First-principles data

With MACE-MPA-0+D3(BJ) (machine-learned potential), we obtain for Se substituting for O (next to 2 Ge and 1 Sn) in SnGeO4 [Cmmm] (1 in 16) a substitution energy E_sub of 4.97 eV. With LDA, we obtain for a (11-20) slab of trigonal Ru3Co2Ni [P3m1] (t_film = 6.6 Å) a magnetic moment of 0.64 μB per atom. With BEEF-vdW, we obtain for F substituting for B in AlB2 [P6/mmm] (1 in 36) an electronic DOS in a window of about ±0.4 eV centered on the Fermi energy of 0.126 states/eV per atom. Calculations on a (100) slab of tetragonal LuFe4Ge2 [P42/mnm] (t_film = 3.5 Å) with PBEsol yield an electron work function of 4.45 eV. Calculations on a (001) slab of monoclinic CsHgBrI2 [P21/m] (t_film = 8.2 Å) with TASK yield an electron affinity (EA) of 2.94 eV. With GW (G0W0 from PBE), we obtain for trigonal In2GaAl3As6 [P31m] a theoretical widest DOS gap near the Fermi level EF of 1.376 eV and a theoretical occupied-unoccupied gap of 1.376 eV. With HSE06, we obtain for a (100) slab of tetragonal VMoRu [P4/nmm] (t_film = 12.1 Å) an electronic DOS in a window of about ±0.2 eV centered on the Fermi energy of 0.631 states/eV per atom. With LDA, we obtain for Sn substituting for Ti in a sheet of ZrTi3Se8 (1 in 9) a theoretical occupied-unoccupied gap of 0.000 eV. With LDA, we obtain for orthorhombic V2Al3 [Cmcm] (remark: doubtful: it includes the strain energy of another functional's geometry) a ΔEf of -0.09 eV per atom. With r2SCAN, we obtain for a (11-20) slab of trigonal SrLaPt2As2 [P-3m1] (t_film = 8.6 Å) an electronic DOS in a window of about ±0.2 eV centered on the Fermi energy of 0.763 states/eV per atom. With r2SCAN, we obtain for rhombohedral CrWN2 [R3m] (remark: not the ground state) a magnetic moment of 0.75 μB per atom. Calculations on a (110) slab of tetragonal Ti2FePtSb2 [I-42d] (t_film = 4.3 Å) with PBEsol yield an electron affinity (EA) of 4.17 eV.